According to PBEsol at r2SCAN's lattice, substitutional N on the O site neighboring substitutional N on the O site in ZnGaInO4 (P2/m) (Ga and Zn ordered in rows, charge +1, Ci but nearly C2h symmetry, local vibrational mode: the 2nd highest of 3 found about its light atoms) (remark: its lab check passed, but had no case like this; the defect has a further local mode, which wasn't calculated) has a wave number within the harmonic approximation of 750 1/cm.
According to RPBE-D3//r2SCAN+rVV10, trisilylamine adsorbed on bare α-quartz SiO2(0001), closed by siloxane bridges (coverage 0.70 per nm², intact) (remark: not checked against measurements) has an energy of adsorption, negative when adsorption is favorable of -0.45 eV.
According to rev-vdW-DF2, N2 on the (110) surface of molybdenum has a nearest-neighbour N_ads–Mo_surf distance of 2.06 Å and a d_N–N of the adsorbed species of 1.31 Å.
According to r2SCAN+rVV10//rev-vdW-DF2, the reaction TiF3* → TiF2* + F* on Al-terminated Al3Ti(110) (remark: the same calculation in rev-vdW-DF2 missed its lab check; may include the slab's own magnetism) has an intrinsic activation energy of the surface step, from the adsorbed reactant of 0.77 eV.
According to PBE0-D3(BJ), the gas-phase reaction Al(CH3)2Cl → Al(CH3) + CH3Cl (remark: not checked against measurements) has a ΔH_298K of reaction of 348.5 kJ/mol and an entropy change on reaction at a temperature of 298 K and a pressure of 1 bar of 118 J/(mol K).
According to r2SCAN on r2SCAN+rVV10 geometries, a surface O atom (bonded to 3 Hf; 1.8 Å below the surface's top heavy atom; one of 3 alike) of monoclinic HfO2(-111) fluorinated to 18.3 F atoms/nm² (remark: the surface is metastable, as it has a lower form) has an O Bader charge (ground state) of -1.25 e and a Bader charge of O with the core hole (hole charge included) of -0.75 e.
According to r2SCAN+rVV10, the reaction N-H* + AlMe3 → N-AlMe2* + CH4 (first ligand exchange) on NH2- and H-passivated Si(100)-2×1 with one of each per dimer, lined up on opposite sides of the dimer row (1.18 nm² supercell) (remark: not checked against measurements) has an adsorption energy prior to reaction (negative values indicate binding) of -1.39 eV, a reaction energy after byproduct desorption, relative to the separated reactants of -1.28 eV, an energy of reaction ΔEr at the most favourable site studied (reactants and products both separated) of -2.15 eV, a pre-desorption reaction energy E_rxn (vs. separated reactants) of -1.49 eV and an energy change on desorption of the product molecule (adsorbed → gas) of 0.21 eV.
At the r2SCAN+rVV10 level, HfO2:Dy (6.25 cat%) in the monoclinic P21/c phase with compensating V_O on 1.56% of sites (cell and ions relaxed to zero stress, single Hf30Dy2O63 SQS cell) (remark: not checked against measurements) shows an ε∞ (mean) of 4.51.
At the LAK + defect scattering theory level, interstitial Si in CaSi2 (R-3m) (remark: not checked against measurements; another form may be the real one) shows an average residual resistivity per at.% over crystal directions, dilute limit of 25.9 μΩ cm per at.%.
According to optB88-vdW//r2SCAN+rVV10, the reaction MoO2Cl2 → MoO2Cl* + Cl* on 1 ML H(fcc)/Ru(0001) (1.01 nm² supercell) (remark: r2SCAN+rVV10 missed its lab check on barriers; a lower path may exist) has a barrier height measured from the adsorbed state of 1.07 eV and an ETS relative to the separated reactants of 0.57 eV.